Calculated properties

| crystal | symmetry | case | functional | result |
|---|---|---|---|---|
| β-Si3N4 | P63/m | Ir(i), charge +1, spin 1, about S6 symmetry | HSE06 hybrid DFT | net spin magnetization summed over all Ir sites 1.57 electrons; net spin magnetization summed over all N sites 0.43 electrons; net spin magnetization summed over all Si sites 0.00 electrons |
| quartz (SiO2) | P3221 | Ir(i), charge 0, spin 1/2, about C1 symmetry | DD-PBE0 on HSE06 geometries | net spin magnetization summed over all Ir sites 0.91 electrons; net spin magnetization summed over all O sites 0.11 electrons; net spin magnetization summed over all Si sites -0.02 electrons |